1. trigonal AgCuCl2 (P3m1): GFN1-xTB (tight binding) V/N 23.7 Å³/atom